Computed values

With harmonic transition-state theory on r2SCAN+rVV10//rev-vdW-DF2, we obtain for the reaction NH3* → NH2* + H* on Ru(0001) precovered with 1.9 chd per nm² (1.59 nm² cell, chd: 1,3-cyclohexadiene) (remark: the same calculation in rev-vdW-DF2 missed its lab check on clean surfaces' barriers) a log₁₀ of the forward rate constant k_f (s⁻¹) at 200 °C of 1.7, a log₁₀ of the forward rate constant k_f (s⁻¹) at 300 °C of 3.7, a log₁₀ of the forward rate constant k_f (s⁻¹) at 400 °C of 5.2 and a log10 k_b (s⁻¹ per site, unit coverages) at 300 °C of 0.1.
Calculations on the reaction Mo(Cp)* + O* → Mo(cyclo[CCHCHCHCH])* + OH* on Mo(321) with harmonic transition-state theory on rev-vdW-DF2 (remark: this method missed its lab check on barriers) yield a log10 of the forward rate coefficient in s⁻¹ per surface site at 200 °C, for unit coverages of the reactants of 1.3, a log10 of the forward rate coefficient in s⁻¹ per surface site at 300 °C, for unit coverages of the reactants of 3.4, a log10 of the forward rate coefficient in s⁻¹ per surface site at 400 °C, for unit coverages of the reactants of 4.9 and a log10 k_b (s⁻¹ per site, unit coverages) at 300 °C of 5.2.
With harmonic transition-state theory on RPBE//rev-vdW-DF2, we obtain for the Al(CH3)2 + CoCl2 → Al(CH3)2Cl + CoCl reaction with all species adsorbed on Al/Co-terminated CoAl(110) (remark: the saddle has no imaginary mode on a rigid slab; close to its periodic image, so may depend on the cell's size; a lower path, on which other bonds change too, may exist; the barrier may be too low, as DFT didn't follow the whole path) a log10 of the forward rate coefficient in s⁻¹ per surface site at 200 °C, for unit coverages of the reactants of 7.2, a log10 of the forward rate coefficient in s⁻¹ per surface site at 300 °C, for unit coverages of the reactants of 8.0 and a log10 of the forward rate coefficient in s⁻¹ per surface site at 400 °C, for unit coverages of the reactants of 8.5.
With harmonic transition-state theory on rev-vdW-DF2, we obtain for the reaction NbH3Cp2* + H* → NbH3(Cp)* + CpH* on Si-terminated NbSi2(10-12) (remark: this method missed its lab check on barriers; the saddle is only one stage's, and another may be higher; the barrier may be far too high, as the path may not begin at the reactant's lowest pose; DFT didn't follow the whole path) a log10 of the forward rate coefficient in s⁻¹ per surface site at 200 °C, for unit coverages of the reactants of -2.2, a log10 of the forward rate coefficient in s⁻¹ per surface site at 300 °C, for unit coverages of the reactants of 0.2 and a log10 of the forward rate coefficient in s⁻¹ per surface site at 400 °C, for unit coverages of the reactants of 2.0.
With harmonic transition-state theory on RPBE//rev-vdW-DF2, we obtain for the reaction Ti(CH2)(CH3)* → Ti(CH3)* + CH2* on Si-terminated C54-TiSi2(111) a log₁₀ of the forward rate constant k_f (s⁻¹) at 200 °C of 8.7, a log₁₀ of the forward rate constant k_f (s⁻¹) at 300 °C of 9.6, a log₁₀ of the forward rate constant k_f (s⁻¹) at 400 °C of 10.2 and a log10 k_b (s⁻¹ per site, unit coverages) at 300 °C of 7.8.
With harmonic transition-state theory on rev-vdW-DF2, we obtain for SiH4* dissociation to SiH3* + H* on Cl/Rh(111) with 4.0 Cl atoms/nm² (surface cell area 1.01 nm²) (remark: this method missed its lab check on clean surfaces' barriers; an adsorbed state may be short-lived; it may split as it lands; no saddle was found on the path; further bonds break past the saddle) a log₁₀ of the forward rate constant k_f (s⁻¹) at 200 °C of 12.3, a log₁₀ of the forward rate constant k_f (s⁻¹) at 300 °C of 12.5 and a log₁₀ of the forward rate constant k_f (s⁻¹) at 400 °C of 12.6.
Calculations on the reaction Ni(dmap)2* → Ni(CH3N(CH3)CH2C(CH3)O)(dmap)* + H* on Ni/Si-terminated NiSi(111) (dmap: 1-dimethylamino-2-propoxide) with harmonic transition-state theory on r2SCAN+rVV10//rev-vdW-DF2 (remark: the same calculation in rev-vdW-DF2 missed its lab check on barriers) yield a log₁₀ of the forward rate constant k_f (s⁻¹) at 200 °C of 4.6, a log₁₀ of the forward rate constant k_f (s⁻¹) at 300 °C of 6.3, a log₁₀ of the forward rate constant k_f (s⁻¹) at 400 °C of 7.4, a log10 k_b (s⁻¹ per site, unit coverages) at 300 °C of -8.6 and a log10 γ at 300 °C, γ = reaction probability per gas-surface collision of 0.0.
Calculations on the dissociation of SiBr4* into SiBr3* and Br* on Si-terminated hexagonal MoSi2(10-11) with harmonic transition-state theory on r2SCAN+rVV10//rev-vdW-DF2 (remark: the same calculation in rev-vdW-DF2 missed its lab check on barriers; the surface itself rearranges) yield a log₁₀ of the forward rate constant k_f (s⁻¹) at 200 °C of 5.9, a log₁₀ of the forward rate constant k_f (s⁻¹) at 300 °C of 7.1, a log₁₀ of the forward rate constant k_f (s⁻¹) at 400 °C of 8.0, a log10 k_b (s⁻¹ per site, unit coverages) at 300 °C of -3.6 and a log10 γ at 300 °C, γ = reaction probability per gas-surface collision of -5.1.
Calculations on Ti(CH3CH(CH2)CH3)Br3* → TiBr3* + CH3CH(CH2)CH3* on the Al-terminated Al3Ti(110) surface with harmonic transition-state theory on RPBE//rev-vdW-DF2 yield a log₁₀ of the forward rate constant k_f (s⁻¹) at 200 °C of 9.5, a log₁₀ of the forward rate constant k_f (s⁻¹) at 300 °C of 10.1 and a log₁₀ of the forward rate constant k_f (s⁻¹) at 400 °C of 10.5.
Calculations on the CHNH2* fragmentation step giving NH2* + CH* on a NiAl(110) slab with an Al/Ni mixed termination with harmonic transition-state theory on RPBE//rev-vdW-DF2 yield a log₁₀ of the forward rate constant k_f (s⁻¹) at 200 °C of 5.7, a log₁₀ of the forward rate constant k_f (s⁻¹) at 300 °C of 7.1, a log₁₀ of the forward rate constant k_f (s⁻¹) at 400 °C of 8.2 and a log10 k_b (s⁻¹ per site, unit coverages) at 300 °C of 2.2.
With harmonic transition-state theory on r2SCAN+rVV10//rev-vdW-DF2, we obtain for H loss from Ta(NH2)Br* to give Ta(NH)Br* and H* on the N-terminated (10-11) facet of epsilon-TaN (remark: the same calculation in rev-vdW-DF2 missed its lab check on barriers) a log₁₀ of the forward rate constant k_f (s⁻¹) at 200 °C of 5.2, a log₁₀ of the forward rate constant k_f (s⁻¹) at 300 °C of 6.6, a log₁₀ of the forward rate constant k_f (s⁻¹) at 400 °C of 7.5 and a log10 k_b (s⁻¹ per site, unit coverages) at 300 °C of -3.6.
Calculations on SiClOC(CH3)(CHC(CH3)(O))(a) fragmentation to acac(a) + SiCl(a) on (110)-oriented CsCl-type RuSi with Ru and Si in the terminating layer (acac: acetylacetonate) with harmonic transition-state theory on RPBE//rev-vdW-DF2 (remark: no saddle was found on the path) yield a log₁₀ of the forward rate constant k_f (s⁻¹) at 200 °C of 6.2, a log₁₀ of the forward rate constant k_f (s⁻¹) at 300 °C of 7.6, a log₁₀ of the forward rate constant k_f (s⁻¹) at 400 °C of 8.6 and a log10 k_b (s⁻¹ per site, unit coverages) at 300 °C of 8.9.
Calculations on NH* + * → H* + N* on Cu(111), with * a surface site with harmonic transition-state theory on optB88-vdW//rev-vdW-DF2 (remark: the same calculation in rev-vdW-DF2 missed its lab check on barriers) yield a log₁₀ of the forward rate constant k_f (s⁻¹) at 200 °C of -8.1, a log₁₀ of the forward rate constant k_f (s⁻¹) at 300 °C of -4.3, a log₁₀ of the forward rate constant k_f (s⁻¹) at 400 °C of -1.7 and a log10 k_b (s⁻¹ per site, unit coverages) at 300 °C of 6.0.
With harmonic transition-state theory on RPBE//rev-vdW-DF2, we obtain for C6* (chain) → 2 CCC* on Al-terminated RuAl(100) (chain-C6: a chain of bare carbon atoms) a log₁₀ of the forward rate constant k_f (s⁻¹) at 200 °C of -11.4, a log₁₀ of the forward rate constant k_f (s⁻¹) at 300 °C of -7.4, a log₁₀ of the forward rate constant k_f (s⁻¹) at 400 °C of -4.5 and a log10 k_b (s⁻¹ per site, unit coverages) at 300 °C of 5.8.
Calculations on the reaction IrCl* → Ir* + Cl* on Ir(111) precovered with 7.8 CO per nm² (surface cell area 1.03 nm²) with harmonic transition-state theory on r2SCAN+rVV10//rev-vdW-DF2 (remark: the same calculation in rev-vdW-DF2 missed its lab check on clean surfaces' barriers; the layer rearranges into a higher form than its reference, and a lower one may exist) yield a log₁₀ of the forward rate constant k_f (s⁻¹) at 200 °C of -1.7, a log₁₀ of the forward rate constant k_f (s⁻¹) at 300 °C of 0.7, a log₁₀ of the forward rate constant k_f (s⁻¹) at 400 °C of 2.4 and a log10 k_b (s⁻¹ per site, unit coverages) at 300 °C of 8.0.
Calculations on splitting of SiH(CH3)3* into co-products SiH(CH3)2* and CH3* on the (0001) face of cobalt with harmonic transition-state theory on RPBE//rev-vdW-DF2 (remark: it probably has a faster way to split; the reactant is unbound in this method, so this means little) yield a log₁₀ of the forward rate constant k_f (s⁻¹) at 200 °C of -10.4, a log₁₀ of the forward rate constant k_f (s⁻¹) at 300 °C of -6.7 and a log₁₀ of the forward rate constant k_f (s⁻¹) at 400 °C of -4.1.